Simulation summary

[GAM] ZrTiC (space group P3m1, #156): atomic volume = 15.2 A^3/atom
[HSE] KSeO₂F (potassium fluoroselenite) (space group P2₁/m, #11), -0.8% uniaxial deformation along [100]: atomic volume = 19.3 A^3/atom
[r²SCAN] TaAs (tantalum arsenide) (space group Immm, #71): atomic volume = 17.6 A^3/atom
[LDA] BiIn₂LaTe₄ (space group P2/m, #10), ε_biax = +3.6% in the (001) plane: atomic volume = 34.0 A^3/atom
[HSE] LiInTe₂ (lithium indium telluride) (space group P-3m1, #164): atomic volume = 26.9 A^3/atom
[r2SCAN+SOC] AlVNb (space group Imma, #74): atomic volume = 15.6 A^3/atom
[MS1] Al5Bi3Se3 (space group Pmm2): atomic volume = 30.5 A^3/atom
[r²SCAN] AuLiAg₆Pt₄ (space group I4/mmm, #139): atomic volume = 16.2 A^3/atom
[HISS] Zn₄YBa (space group Immm, #71) (remark: doubtful: it relaxed to a cell whose proportions differ from the given one's by over 8%): atomic volume = 24.3 A^3/atom
[r²SCAN] InAg₂O₄ (space group I4₁/a, #88): atomic volume = 12.0 A^3/atom
[GGA-PBEsol] Si₂CGe (space group P-4m2, #115), at 5 GPa: atomic volume = 14.3 A^3/atom
[GGA-PBEsol] NbHfO₄ (space group I4₁md, #109): atomic volume = 12.1 A^3/atom